With DFT-HSE06, we obtain for Cs2NbSeBr5 in I4mm a theoretical smallest direct gap of 2.25 eV and a theoretical E$_g$^SOC of 2.11 eV.
With r2SCAN+U+rVV10, we obtain for CsCu$_2$MoBr$_8$ in C2/m a volume of 31.2 Å³/atom.
With DFT-r2SCAN, we obtain for K$_2$B$_4$O$_5$(OH)$_4$·H$_2$O in P$\bar{1}$ a K$_0$ of 34 GPa.
With DFT-r2SCAN, we obtain for MgRuZn$_2$ in P4/mmm an Im ε$_{inter}$ at ħω = 3 eV of 13 and an Im ε$_{inter}$ at ħω = 5 eV of 10.
Calculations on K2TlAcO4 in P2/m with r2SCAN shifted to the HSE06 gap yield a static refractive index n(0) of 2.01, an optical permittivity ε$_{opt}$ of 4.03, a refractive index n (λ = 589 nm) of 2.12, a long-wavelength Δn of 0.121, a birefringence at 589 nm of 0.141 and an absorption threshold for vertical transitions at α = 1 μm⁻¹ of 2.51 eV.
With r2SCAN+U, we obtain for EuMoF$_6$ in R$\bar{3}$ an Im ε$_{inter}$ at ħω = 3 eV of 0.00 and an Im ε$_{inter}$ at ħω = 5 eV of 0.13.
With r2SCAN+rVV10, we obtain for Pa$_2$PuS$_6$ in C2/m a S 3p orbital occupancy per atom of 4.4 and a S 3p-band center vs. E$_F$ (occupied states) of -3.41 eV.
Calculations on BaPdCuSi in R3m with DFT-r2SCAN yield a Pd quadrupolar coupling constant C$_Q$ (absolute value) of 184 MHz, a frequency of the uppermost Pd NQR line of 55.1 MHz, an electric field gradient V$_{zz}$ at Cu of 7.33 ×10²¹ V/m², a η$_Q$(Cu) of 0.00, a Cu quadrupolar coupling constant C$_Q$ (absolute value) of 39.0 MHz and a frequency of the uppermost Cu NQR line of 19.5 MHz.
Calculations on Sr2InBi4 in I4/mmm with r2SCAN+rVV10 yield an elastic tensor component C$_{11}$ of 84.4 GPa, an elastic tensor component C$_{12}$ of 17.0 GPa, an elastic tensor component C$_{13}$ of 25.3 GPa, an elastic tensor component C$_{33}$ of 63.0 GPa, an elastic tensor component C$_{44}$ of 20.4 GPa and an elastic tensor component C$_{66}$ of 13.3 GPa.
Calculations on Ba$_3$PaPu$_2$O$_9$ in C2/m with r2SCAN+U yield a magnetization M of 0.00 μB/atom.
Calculations on Ba$_2$ScTaS$_6$ in P2$_1$/c with DFT-r2SCAN yield a theoretical smallest direct gap of 1.11 eV and a theoretical E$_g$^SOC of 1.01 eV.
Calculations on CoTi$_3$V$_2$(PO$_4$)$_6$ in P1 with r2SCAN+U yield an E$_{hull}$ of 27 meV per atom and a ρ of 3.31 g/cm³.